crystal & symmetry & functional & result \\
\hline
NaLi2TaTe4 & P-42m & r2SCAN & calculated least direct gap 2.28 eV \\
NaAsF$_4$ & #18 & HSE06 & calculated least direct gap 6.56 eV \\
BaZr$_2$O$_5$ & #65 & HSE06 & calculated least direct gap 4.57 eV; density 5.81 g/cm³; energy above competing phases 95 meV/atom \\
TlWF$_6$ & #166 & HSE06 & calculated least direct gap 2.06 eV; density 5.65 g/cm³ \\